We ran r2SCAN on Ce2RuN4 [I4/mmm, no. 139] (remark: the magnetic order is undecided) and found that its magnetization M is 0.03 Bohr magnetons per atom.
We ran PBE on Ba2PtGa [Amm2, no. 38] and found that its magnetization M is 0.00 Bohr magnetons per atom.